Crystal & System & Functional & Remark & Result \\
\hline
amorphous Si$_3$N$_4$ film surface with NH$_2$ and NH site densities of 4.3 and 4.3 nm⁻², respectively & reaction N-H* + HfCp2Cl2 → N-Hf(C5H5)Cl2* + CpH (HfCp2Cl2 = dichlorobis(cyclopentadienyl)hafnium), surface cell area 1.16 nm² & rev-vdW-DF2//r2SCAN+rVV10 & not checked against measurements; its edge-sharing tetrahedra may be unusually reactive; one patch of a glass that a learned potential made; the slab has a lower form & ΔE$_{rxn}$ (separated reactants → adsorbed products) 0.34 eV; ΔE$_{rxn}$ (separated reactants → separated products) 0.71 eV; reaction energy between isolated reactants and isolated products, surface annealed 0.05 eV; desorption energy E$_{des}$ of the gas-phase product 0.37 eV \\
bare Ir(111) & reaction SiMe3* → SiMe2* + Me* (further dissociation; following SiMe3(NMe2) → SiMe3* + NMe2*; the grafted Si is bonded to one Ir of the surface), 1.02 nm² cell & r2SCAN+rVV10 & not checked against measurements & E$_{rxn}$ -0.09 eV; ΔE$_r$ to the product at the lowest-energy site found -0.45 eV \\
the reaction CHCHCCHCHO* + O* → CHCHCCHCO* + OH* on Cu(111) & - & r2SCAN+rVV10//rev-vdW-DF2 & not checked against measurements & ΔE of reaction with adsorbates at infinite separation -0.12 eV \\
the reaction CH3N* → CH2N* + H* on Si-terminated IrSi(011) (axes b < a < c) & - & RPBE//rev-vdW-DF2 & not checked against measurements & ΔE of reaction with adsorbates at infinite separation -0.29 eV \\
reaction chain-C6* → 2 CCC* on Al/Rh-terminated RhAl(110) & chain-C6: a chain of bare carbon atoms & optB88-vdW//rev-vdW-DF2 & not checked against measurements & ΔE of reaction with adsorbates at infinite separation 1.63 eV \\
the reaction Si2H6* + I* → SiH3SiH2* + HI* on Si-terminated NbSi2(10-12) & - & optB88-vdW//rev-vdW-DF2 & not checked against measurements & ΔE of reaction with adsorbates at infinite separation 0.97 eV \\
the reaction CCHCHCCHO* → CHCCHCHC* + O* on Rh(211) & - & optB88-vdW//rev-vdW-DF2 & not checked against measurements & ΔE of reaction with adsorbates at infinite separation -0.24 eV \\
cyclo[C(CH$_2$CH$_3$)CH$_2$CH$_2$CH$_2$CH$_2$CH$_2$]_ads → cyclo[C(CH$_2$CH$_3$)CH$_2$CH$_2$CH$_2$CH$_2$CH]_ads + H_ads at the molybdenum (111) surface & - & optB88-vdW//rev-vdW-DF2 & not checked against measurements & ΔE of reaction with adsorbates at infinite separation -0.41 eV \\
fragmentation of adsorbed Ti(CH$_3$)Cl$_2$ into TiCl$_2$ and CH$_3$ adspecies on Si-terminated TiSi$_2$(111), Strukturbericht C54 & - & optB88-vdW//rev-vdW-DF2 & this method puts whole depositions too far uphill; a pose that displaces a surface atom is lower & ΔE of reaction with adsorbates at infinite separation -0.49 eV \\
Ni(CH$_3$)Cl* → NiCl* + CH$_3$* on Al/Ni-terminated NiAl(110) & - & optB88-vdW//rev-vdW-DF2 & this method puts whole depositions too far uphill & ΔE of reaction with adsorbates at infinite separation 0.39 eV \\
amorphous Al2O3 with 7.2 OH per nm² & reaction O-H* + Mo(NtBu)2(NMe2)2 → O-Mo(NtBu)2(NMe2)* + HNMe2 (Mo(NtBu)2(NMe2)2 = bis(tert-butylimido)bis(dimethylamido)molybdenum) at a full inhibitor layer of bis(dimethylamino)dimethylsilane (bound by SiMe2(NMe2)2 + H* → SiC4H12N* + C2H7N; 1.8 per nm²), less one molecule per cell,, 1.11 nm² cell & r2SCAN+rVV10 & not checked against measurements; one patch of a glass that a learned potential made; the slab has a lower form & ΔE$_{rxn}$ (separated reactants → adsorbed products) -1.59 eV; ΔE$_{rxn}$ (separated reactants → separated products) -1.41 eV \\
a-HfO$_2$ with an OH site density of 6.7 sites/nm² & reaction O-[C6H11]* + HfCp(NMe2)3 → O-Hf(C5H5)(NMe2)2* + [C6H11]NMe2 (HfCp(NMe2)3 = (cyclopentadienyl)tris(dimethylamido)hafnium) at a full inhibitor layer of 3-hexyne (bound by hexyne + H* → C6H11*; 2.5 per nm²), surface cell area 1.19 nm² & optB88-vdW//r2SCAN+rVV10 & not checked against measurements; one patch of a glass that a learned potential made & ΔE$_{rxn}$ (separated reactants → adsorbed products) -0.90 eV \\
reaction CO* → C* + O* on Ni/Si-terminated NiSi(010) (axes b < a < c) & - & optB88-vdW//rev-vdW-DF2 & not checked against measurements & ΔE of reaction with adsorbates at infinite separation -1.00 eV \\
Si(001)-(2×1) with all other surface sites capped by Cl & reaction SiH2(g) → SiH2* (addition to dangling bonds; the Si atom bridges the two sites) at the two atoms of one dimer (bare Si and bare Si), 2.36 nm² supercell & r2SCAN+rVV10 & not checked against measurements; a structure isn't fully relaxed & product energy referenced to the separated reactants -3.95 eV \\
bare Pt(111) & reaction HfCp2Me2 → Hf(C5H5)2Me* + Me* (HfCp2Me2 = bis(cyclopentadienyl)dimethylhafnium), 1.07 nm² cell & r2SCAN+rVV10 & not checked against measurements; its electronic state is in doubt & ΔE$_{rxn}$ (separated reactants → adsorbed products) -3.29 eV \\
reaction W((CH3)3CN)(N(CH3)2)* → W((CH3)3CN)* + N(CH3)2* on Si-terminated tetragonal WSi2(112) & - & optB88-vdW//rev-vdW-DF2 & this method puts whole depositions too far uphill & ΔE of reaction with adsorbates at infinite separation 0.00 eV \\
methyl-functionalized amorphous SiO$_2$ (model of SiOCH) with 2.8 Si-CH$_3$/nm² and 1.4 OH/nm² & reaction O-H* + Ta(NMe2)5 → O-Ta(NMe2)4* + HNMe2 (Ta(NMe2)5 = pentakis(dimethylamido)tantalum) at a full inhibitor layer of bis(dimethylamino)dimethylsilane (bound by SiMe2(NMe2)2 + H* → SiC4H12N* + C2H7N; 0.7 per nm²), surface cell area 1.45 nm² & optB88-vdW//r2SCAN+rVV10 & not checked against measurements; one patch of a glass that a learned potential made; the slab may have a lower form & ΔE$_{rxn}$ (separated reactants → adsorbed products) -1.32 eV; ΔE$_{rxn}$ (separated reactants → separated products) -0.87 eV \\
the reaction Ru(Me-amd)(CO)2* → Ru(CO)2* + Me-amd* on Ru(10-11) & Me-amd: N,N'-dimethylacetamidinate & r2SCAN+rVV10//rev-vdW-DF2 & this method puts whole depositions too far uphill & ΔE of reaction with adsorbates at infinite separation -0.62 eV \\
amorphous InGaZnO4 with 6.9 OH per nm² & etch step *Zn + *OH + HBr(g) → *Zn-Br + H2O(g) (HBr turning OH into H2O, with its Br going to Zn), 1.16 nm² cell & rev-vdW-DF2//r2SCAN+rVV10 & not checked against measurements; one patch of a glass that a learned potential made; the surface is metastable, as it has a lower form & ΔE$_{rxn}$ (separated reactants → separated products) -0.91 eV; reaction energy to the adsorbed products, referenced to the separated reactants, excluding desorption -0.97 eV; desorption energy of the product molecule 0.07 eV \\
reaction AlI* + H* → Al* + HI* on Al/Sc-terminated Al$_3$Sc(111) & - & optB88-vdW//rev-vdW-DF2 & this method puts whole depositions too far uphill & ΔE of reaction with adsorbates at infinite separation 1.61 eV \\
amorphous WO$_3$ slab with a surface OH density of 4.1 per nm², modeling the native oxide on tungsten & reaction Hf(NO3)4 → Hf(NO3)3* + NO3*, surface cell area 1.46 nm² & ωB97M-V//r2SCAN+rVV10 & not checked against measurements; one patch of a glass that a learned potential made & energy of the adsorbed products relative to the separated reactants, with surface annealing -1.13 eV \\
Ge(001)-(2×1) with all other surface sites capped by H & reaction Cl* + H* → HCl(g) (recombinative desorption) at neighbouring atoms of two dimers in one row (Ge-Cl and Ge-H), 2.56 nm² supercell & HSE06-D3(BJ)//r2SCAN+rVV10 with a ωB97M-V cluster correction & not checked against measurements & reaction energy to the separated products 2.46 eV \\
a-Si$_2$N$_2$O (NH$_2$: 1.7 nm⁻², OH: 3.4 nm⁻², NH: 3.4 nm⁻²) & reaction Ge2H6 → Ge2H5* + H* (with the H going to the surface's N or O, opening one of the surface's Si-N bonds), surface cell area 1.18 nm² & rev-vdW-DF2//r2SCAN+rVV10 & not checked against measurements; its edge-sharing tetrahedra may be unusually reactive; one patch of a glass that a learned potential made; the slab has a lower form & ΔE$_{rxn}$ (separated reactants → adsorbed products) -0.04 eV \\
the reaction CHC* → C2* + H* on Si-terminated TiSi(210) (axes b < c < a) & - & optB88-vdW//rev-vdW-DF2 & not checked against measurements & ΔE of reaction with adsorbates at infinite separation 0.48 eV \\
pristine W(110) & reaction C2H5O* + H2O → EtOH + OH* at a full inhibitor layer of ethanol (bound by EtOH → C2H5O* + ½ H2; 6.7 per nm²), surface cell area 1.48 nm² & rev-vdW-DF2//r2SCAN+rVV10 & r2SCAN+rVV10 missed its lab check on layers' densities and losses; the gaseous product is hardly bound there & ΔE$_{rxn}$ (separated reactants → adsorbed products) -0.40 eV \\
hydroxylated wurtzite ZnO(0001) (5.6 bridging OH nm⁻²) & reaction OH* + CF3COOH → O2CCF3* + H2O (surface group's replacement), 1.08 nm² supercell & rev-vdW-DF2//r2SCAN+rVV10 & not checked against measurements; the polar slab has an unscreened field & reaction energy at the most stable site found, from separated reactants to separated products -1.23 eV \\
Hf(NH)* → HfN* + H* on the Hf/N-terminated HfN(100) surface & - & optB88-vdW//rev-vdW-DF2 & this method puts whole depositions too far uphill; the program warned about an electronic state & ΔE of reaction with adsorbates at infinite separation -0.09 eV \\
SiH$_3$SiH$_2$* → SiH$_3$* + SiH$_2$* on Co/Si-terminated CoSi(100) & - & rev-vdW-DF2 & not checked against measurements & ΔE of reaction with adsorbates at infinite separation 0.28 eV \\
decomposition of adsorbed SiCl$_2$OC(CH$_3$)(CHC(CH$_3$)(O)) to adsorbed acetylacetonate and adsorbed SiCl$_2$ on the silicon-terminated (011) face of RhSi in the MnP structure (indexed with b < a < c) & acac: acetylacetonate & optB88-vdW//rev-vdW-DF2 & not checked against measurements & ΔE of reaction with adsorbates at infinite separation 0.46 eV \\
reaction Ti(CH3CH(CH3)O)3(NH3)* → Ti(CH3CH(CH3)OH)(CH3CH(CH3)O)2(NH2)* on N/Ti-terminated TiN(100) & - & optB88-vdW//rev-vdW-DF2 & this method puts whole depositions too far uphill & ΔE of reaction with adsorbates at infinite separation 0.50 eV \\
the reaction CH3NCH2* → CH3NCH* + H* on Si-terminated TaSi2(10-12) & - & rev-vdW-DF2 & not checked against measurements & ΔE of reaction with adsorbates at infinite separation 0.04 eV \\
reaction MoI4* + Si* → MoI3* + SiI* on Si-terminated hexagonal MoSi2(10-11) & - & optB88-vdW//rev-vdW-DF2 & this method puts whole depositions too far uphill; the surface itself rearranges & ΔE of reaction with adsorbates at infinite separation -0.32 eV \\